Computed values

With r2SCAN, we obtain for Cu5 Pt1 (P-62m) an E_f of -0.08 eV atom⁻¹.
With HSE03, we obtain for Rh4Ni (I4/m) (at 10 GPa) a density of states within about 0.2 eV of the Fermi energy of 1.059 states/eV per atom.
Calculations on chalcopyrite magnesium silicon arsenide (at 2 GPa) with PET-MAD-S 1.6 (machine-learned potential) yield a volume of 22.7 Å³/atom.
Calculations on chalcopyrite copper aluminum ditelluride (ε_biax = +3% in the (100) plane) with PBEsol yield an elastic strain energy of 10.23 meV/atom and a direction-averaged in-plane stress σip (positive for tension) of 1.981 GPa.
With PET-OMat-S (machine-learned potential), we obtain for Al1 Co1 Ni1 Ti1 (Pmmm) a bulk elastic modulus of 155 GPa.
With r²SCAN+D3(BJ), we obtain for Al1 P2 (P6/mmm) a density of states within about 0.2 eV of the Fermi energy of 0.391 states/eV per atom and a mean Fermi speed of 12.35 10⁵ m/s.
With PBEsol, we obtain for Ge1 S8 Sn3 (C2) a longitudinal sound speed in the polycrystalline material of 2.671 km s⁻¹, a transverse elastic wave velocity in the polycrystal of 1.524 km s⁻¹ and a Debye temperature ΘD from the average sound velocity of 168.6 K.
With LDA, we obtain for Ge12 Si3 Sn1 (P3m1) a volume of 22.4 Å³/atom.
Calculations on Au1 Ba1 O2 (P63/mmc) (+1.12% shear deformation between [0001] and [11-20]) with PBEsol yield a density of states within about 0.2 eV of the Fermi energy of 1.450 states/eV per atom, an elastic strain energy of 0.057 meV/atom and a τ_shear of 0.071 GPa.
With r2SCAN, we obtain for O5 Ti1 V2 (Cmcm) a calculated band gap of 0.23 eV.
With WC, we obtain for Cu4 Er1 In1 (F-43m) a density of states within about 0.2 eV of the Fermi energy of 3.133 states/eV per atom, a spin polarisation near the Fermi level of -89.06 % and a highest spin moment of any atom of 2.515 μ_B.
Calculations on Al1 Rh2 Si2 (P-3m1) with optB86b-vdW yield a density of states within about 0.2 eV of the Fermi energy of 0.223 states/eV per atom.